Relaxed structures from a DFT study of CoCp(CO)2 adsorbed on amorphous HfO2 with 6.7 F per nm²

They can include metastable forms and reference structures, such as a clean host or a free molecule. Learned potentials proposed many of the starting structures, and made any amorphous part.

A slab (C7CoF8H11Hf28O57), relaxed in r2SCAN+rVV10 with the first 49 atoms held:
112
Lattice="11.0452 0 0 -0.3012 10.8186 0 0 0 34" pbc="T T F"
H 3.936 6.808 5
O 4.146 7.473 5.655
H 0.503 1.544 6.021
H 2.618 3.776 6.006
O 1.034 0.885 6.479
O 1.971 3.436 6.627
H 6.892 8.544 6.691
O 1.544 9.102 6.869
O 9.528 8.735 7.066
Hf 3.057 7.979 7.209
H 4.377 10.627 7.22
O 2.018 6.307 7.3
O 4.565 9.685 7.311
O 6.901 8.257 7.61
Hf -0.088 9.996 7.559
O 10.165 4.413 7.75
Hf 2.333 1.742 7.914
O 4.261 1.958 7.916
Hf 1.026 4.792 7.981
H 6.879 6.044 7.958
O 9.872 0.572 8.287
O 6.962 5.309 8.578
O 7.571 2.533 8.751
Hf 8.725 8.243 8.782
O 1.72 0.124 8.932
Hf 5.617 9.168 9.042
O 1.548 3.061 9.13
Hf 8.717 4.309 9.109
O 3.958 7.954 9.117
Hf 5.618 2.347 9.356
O 9.403 6.454 9.389
O 10.53 9.066 9.431
O 5.564 0.263 9.567
Hf 8.797 1.012 9.78
O 7.66 9.826 9.836
O 0.983 5.385 9.872
O 5.046 4.194 9.951
O 6.887 7.56 9.973
O 9.74 2.813 10.215
Hf 6.206 5.764 10.69
O 1.466 8.172 10.661
Hf 0.733 10.249 10.7
Hf -0.152 6.857 10.828
Hf 0.517 3.438 10.92
O 7.726 4.499 10.956
O 4.279 2.079 11.061
O 6.846 1.814 11.203
Hf 3.387 7.977 11.179
O 5.192 9.052 11.168
O 9.962 0.179 11.251
O 0.986 1.501 11.356
O 4.185 6.147 11.367
Hf 5.162 0.315 11.645
O 10.295 5.045 11.611
O 2.772 10.184 11.568
Hf 7.39 8.712 11.745
Hf 4.035 3.955 11.818
O 9.41 8.122 11.812
O 2.048 4.1 12.193
O 6.873 6.836 12.389
O 6.705 10.464 12.524
Hf 7.387 3.176 12.614
O 5.777 4.39 12.656
O 0.42 9.901 12.728
O 0.405 6.859 12.932
Hf 10.732 1.066 12.98
O -0.046 3.15 13.249
O 2.967 8.106 13.24
O 8.801 1.776 13.291
O 4.39 0.204 13.517
O 3.798 2.76 13.562
Hf 10.303 5.136 13.594
Hf 2.227 10.123 13.745
O 8.314 4.729 13.776
Hf 10.13 8.617 13.766
O 7.886 8.665 13.91
O 1.513 1.191 14.052
O 6.457 1.912 14.106
Hf 1.921 3.31 14.134
Hf 7.801 0.217 14.216
Hf 7.505 6.619 14.247
O 9.537 10.517 14.345
O 3.296 5.215 14.386
Hf 1.897 6.87 14.406
O 9.496 6.821 14.624
F 5.482 7.148 14.727
Hf 4.636 1.611 14.945
O 0.842 5.028 14.851
O 0.941 8.623 14.874
H 9.501 2.824 15.251
F 5.934 10.557 15.409
F 3.333 0.006 15.633
F 5.22 3.641 15.683
Hf 4.63 5.57 15.768
F 2.877 2.654 15.887
F 6.798 5.653 15.966
F 3.159 7.103 16.063
C 9.604 2.657 16.312
H 0.068 1.015 16.443
C 10.436 1.696 16.941
O 5.599 1.525 17.234
H 8.078 4.041 17.168
O 8.232 9.225 17.226
Co 8.451 1.279 17.342
C 6.754 1.409 17.313
C 8.835 3.288 17.332
C 8.194 10.372 17.276
F 4.281 5.337 17.625
C 10.217 1.773 18.363
C 9.24 2.753 18.604
H 10.702 1.154 19.101
H 8.832 3.031 19.562

A slab (C7CoF8H11Hf28O57), relaxed in r2SCAN+rVV10 with the first 49 atoms held:
112
Lattice="11.0452 0 0 -0.3012 10.8186 0 0 0 34" pbc="T T F"
H 3.936 6.808 5
O 4.146 7.473 5.655
H 0.503 1.544 6.021
H 2.618 3.776 6.006
O 1.034 0.885 6.479
O 1.971 3.436 6.627
H 6.892 8.544 6.691
O 1.544 9.102 6.869
O 9.528 8.735 7.066
Hf 3.057 7.979 7.209
H 4.377 10.627 7.22
O 2.018 6.307 7.3
O 4.565 9.685 7.311
O 6.901 8.257 7.61
Hf -0.088 9.996 7.559
O 10.165 4.413 7.75
Hf 2.333 1.742 7.914
O 4.261 1.958 7.916
Hf 1.026 4.792 7.981
H 6.879 6.044 7.958
O 9.872 0.572 8.287
O 6.962 5.309 8.578
O 7.571 2.533 8.751
Hf 8.725 8.243 8.782
O 1.72 0.124 8.932
Hf 5.617 9.168 9.042
O 1.548 3.061 9.13
Hf 8.717 4.309 9.109
O 3.958 7.954 9.117
Hf 5.618 2.347 9.356
O 9.403 6.454 9.389
O 10.53 9.066 9.431
O 5.564 0.263 9.567
Hf 8.797 1.012 9.78
O 7.66 9.826 9.836
O 0.983 5.385 9.872
O 5.046 4.194 9.951
O 6.887 7.56 9.973
O 9.74 2.813 10.215
Hf 6.206 5.764 10.69
O 1.466 8.172 10.661
Hf 0.733 10.249 10.7
Hf -0.152 6.857 10.828
Hf 0.517 3.438 10.92
O 7.726 4.499 10.956
O 4.279 2.079 11.061
O 6.846 1.814 11.203
Hf 3.387 7.977 11.179
O 5.192 9.052 11.168
O 9.954 0.183 11.262
O 0.982 1.502 11.346
O 4.181 6.147 11.364
O 10.293 5.048 11.608
O 2.787 10.205 11.584
Hf 5.152 0.309 11.657
Hf 7.388 8.71 11.735
Hf 4.028 3.964 11.798
O 9.413 8.122 11.802
O 2.045 4.127 12.189
O 6.868 6.836 12.382
O 6.683 10.447 12.518
Hf 7.377 3.161 12.631
O 5.766 4.372 12.652
O 0.426 9.9 12.724
O 0.397 6.865 12.931
Hf 10.739 1.076 12.989
O -0.047 3.16 13.239
O 2.965 8.11 13.231
O 8.81 1.79 13.326
O 3.777 2.786 13.549
O 4.449 0.166 13.581
Hf 10.282 5.136 13.591
Hf 2.23 10.129 13.744
O 8.295 4.741 13.754
Hf 10.133 8.61 13.754
O 7.896 8.675 13.888
O 1.529 1.21 14.014
O 6.435 1.861 14.137
Hf 1.896 3.332 14.127
Hf 7.851 0.176 14.188
Hf 7.487 6.614 14.242
O 9.567 10.516 14.346
O 3.305 5.24 14.427
Hf 1.9 6.865 14.391
O 9.483 6.824 14.619
F 5.46 7.14 14.675
O 0.829 5.039 14.844
Hf 4.597 1.685 14.937
O 0.947 8.621 14.877
F 3.254 0.033 15.607
F 5.17 3.653 15.731
Hf 4.623 5.609 15.824
F 2.813 2.69 15.883
F 6.767 5.623 15.924
F 6.656 10.621 15.88
F 3.133 7.155 16.066
O 5.102 1.284 17.2
H 1.462 8.954 17.235
O 5.711 7.857 17.392
F 4.109 5.333 17.644
C 4.791 0.32 17.792
C 5.019 8.656 17.855
C 1.877 9.172 18.208
H 1.884 0.549 18.396
Co 3.858 9.742 18.495
C 1.952 10.445 18.818
H 2.736 7.214 18.855
C 2.561 8.26 19.064
C 2.634 10.312 20.084
C 2.996 8.963 20.242
H 3.152 0.3 20.766
H 3.54 8.536 21.068

A slab (C7CoF8H11Hf28O57), relaxed in r2SCAN+rVV10 with the first 49 atoms held:
112
Lattice="11.0452 0 0 -0.3012 10.8186 0 0 0 34" pbc="T T F"
H 3.936 6.808 5
O 4.146 7.473 5.655
H 0.503 1.544 6.021
H 2.618 3.776 6.006
O 1.034 0.885 6.479
O 1.971 3.436 6.627
H 6.892 8.544 6.691
O 1.544 9.102 6.869
O 9.528 8.735 7.066
Hf 3.057 7.979 7.209
H 4.377 10.627 7.22
O 2.018 6.307 7.3
O 4.565 9.685 7.311
O 6.901 8.257 7.61
Hf -0.088 9.996 7.559
O 10.165 4.413 7.75
Hf 2.333 1.742 7.914
O 4.261 1.958 7.916
Hf 1.026 4.792 7.981
H 6.879 6.044 7.958
O 9.872 0.572 8.287
O 6.962 5.309 8.578
O 7.571 2.533 8.751
Hf 8.725 8.243 8.782
O 1.72 0.124 8.932
Hf 5.617 9.168 9.042
O 1.548 3.061 9.13
Hf 8.717 4.309 9.109
O 3.958 7.954 9.117
Hf 5.618 2.347 9.356
O 9.403 6.454 9.389
O 10.53 9.066 9.431
O 5.564 0.263 9.567
Hf 8.797 1.012 9.78
O 7.66 9.826 9.836
O 0.983 5.385 9.872
O 5.046 4.194 9.951
O 6.887 7.56 9.973
O 9.74 2.813 10.215
Hf 6.206 5.764 10.69
O 1.466 8.172 10.661
Hf 0.733 10.249 10.7
Hf -0.152 6.857 10.828
Hf 0.517 3.438 10.92
O 7.726 4.499 10.956
O 4.279 2.079 11.061
O 6.846 1.814 11.203
Hf 3.387 7.977 11.179
O 5.192 9.052 11.168
O 9.938 0.185 11.263
O 0.975 1.488 11.341
O 4.18 6.145 11.364
O 10.289 5.048 11.601
O 2.77 10.185 11.575
Hf 5.174 0.324 11.652
Hf 4.03 3.959 11.819
O 9.389 8.117 11.81
Hf 7.375 8.716 11.763
O 2.047 4.101 12.195
O 6.852 6.838 12.386
Hf 7.385 3.184 12.609
O 6.697 10.46 12.593
O 5.774 4.4 12.662
O 0.411 9.877 12.719
O 0.393 6.859 12.928
Hf 10.724 1.056 12.979
O -0.045 3.142 13.198
O 2.964 8.088 13.236
O 8.796 1.79 13.36
O 4.412 0.154 13.532
O 3.778 2.743 13.545
Hf 10.299 5.121 13.585
Hf 10.111 8.591 13.746
Hf 2.219 10.107 13.735
O 8.315 4.717 13.755
O 7.858 8.623 13.942
O 1.528 1.161 14.007
O 6.416 1.943 14.025
Hf 1.894 3.284 14.137
Hf 7.484 6.575 14.237
Hf 7.785 0.29 14.267
O 9.506 10.492 14.292
O 3.303 5.177 14.395
Hf 1.899 6.852 14.403
O 9.481 6.799 14.622
O 0.846 5.03 14.826
F 5.475 7.122 14.772
Hf 4.614 1.603 14.921
O 0.929 8.604 14.877
F 3.022 10.812 15.635
F 6.219 0.146 15.678
F 5.174 3.539 15.772
Hf 4.626 5.508 15.786
F 2.863 2.604 15.874
F 6.773 5.56 15.925
O 10.908 2.524 16.03
F 3.16 7.073 16.059
H 8.043 9.074 16.28
C 10.145 1.829 16.546
H 10.646 9.676 16.739
C 8.441 9.593 17.139
Co 9.041 0.824 17.379
C 9.811 9.884 17.395
C 7.827 2.038 17.521
F 4.23 5.316 17.636
O 7.024 2.837 17.691
C 7.693 10.092 18.236
H 6.617 10.07 18.322
C 9.907 10.504 18.688
H 0.076 0.031 19.147
C 8.607 10.634 19.206
H 8.632 0.28 20.139

A slab (C7CoF8H11Hf28O57), relaxed in r2SCAN+rVV10 with the first 49 atoms held:
112
Lattice="11.0452 0 0 -0.3012 10.8186 0 0 0 34" pbc="T T F"
H 3.936 6.808 5
O 4.146 7.473 5.655
H 0.503 1.544 6.021
H 2.618 3.776 6.006
O 1.034 0.885 6.479
O 1.971 3.436 6.627
H 6.892 8.544 6.691
O 1.544 9.102 6.869
O 9.528 8.735 7.066
Hf 3.057 7.979 7.209
H 4.377 10.627 7.22
O 2.018 6.307 7.3
O 4.565 9.685 7.311
O 6.901 8.257 7.61
Hf -0.088 9.996 7.559
O 10.165 4.413 7.75
Hf 2.333 1.742 7.914
O 4.261 1.958 7.916
Hf 1.026 4.792 7.981
H 6.879 6.044 7.958
O 9.872 0.572 8.287
O 6.962 5.309 8.578
O 7.571 2.533 8.751
Hf 8.725 8.243 8.782
O 1.72 0.124 8.932
Hf 5.617 9.168 9.042
O 1.548 3.061 9.13
Hf 8.717 4.309 9.109
O 3.958 7.954 9.117
Hf 5.618 2.347 9.356
O 9.403 6.454 9.389
O 10.53 9.066 9.431
O 5.564 0.263 9.567
Hf 8.797 1.012 9.78
O 7.66 9.826 9.836
O 0.983 5.385 9.872
O 5.046 4.194 9.951
O 6.887 7.56 9.973
O 9.74 2.813 10.215
Hf 6.206 5.764 10.69
O 1.466 8.172 10.661
Hf 0.733 10.249 10.7
Hf -0.152 6.857 10.828
Hf 0.517 3.438 10.92
O 7.726 4.499 10.956
O 4.279 2.079 11.061
O 6.846 1.814 11.203
Hf 3.387 7.977 11.179
O 5.192 9.052 11.168
O 9.961 0.179 11.251
O 0.986 1.501 11.356
O 4.185 6.147 11.366
Hf 5.161 0.315 11.645
O 10.295 5.045 11.611
O 2.772 10.185 11.568
Hf 7.39 8.713 11.744
Hf 4.035 3.955 11.817
O 9.41 8.123 11.812
O 2.048 4.101 12.192
O 6.873 6.837 12.388
O 6.705 10.464 12.524
Hf 7.386 3.176 12.614
O 5.776 4.391 12.655
O 0.419 9.902 12.729
O 0.404 6.86 12.932
Hf 10.731 1.067 12.981
O -0.046 3.15 13.248
O 2.966 8.106 13.239
O 8.8 1.776 13.289
O 4.391 0.202 13.518
O 3.797 2.76 13.562
Hf 10.302 5.136 13.594
Hf 2.226 10.123 13.746
O 8.312 4.731 13.775
Hf 10.13 8.618 13.766
O 7.886 8.667 13.91
O 1.512 1.192 14.053
O 6.456 1.912 14.105
Hf 1.92 3.31 14.134
Hf 7.801 0.216 14.215
Hf 7.504 6.62 14.246
O 9.537 10.519 14.347
O 3.295 5.216 14.384
Hf 1.896 6.87 14.406
O 9.495 6.822 14.623
F 5.48 7.15 14.723
Hf 4.635 1.613 14.945
O 0.842 5.029 14.851
O 0.941 8.625 14.874
H 9.475 2.843 15.231
F 5.941 10.557 15.415
F 3.332 0.009 15.634
F 5.221 3.645 15.678
Hf 4.628 5.572 15.767
F 2.877 2.657 15.887
F 6.795 5.66 15.967
F 3.158 7.105 16.063
C 9.579 2.696 16.294
H 0.06 1.072 16.453
C 10.42 1.754 16.94
H 8.037 4.077 17.126
O 5.586 1.528 17.23
Co 8.44 1.321 17.345
C 6.743 1.429 17.313
C 8.802 3.335 17.303
O 8.255 9.268 17.252
C 8.204 10.414 17.294
F 4.279 5.337 17.623
C 10.199 1.851 18.36
C 9.212 2.825 18.584
H 10.69 1.25 19.109
H 8.799 3.114 19.537
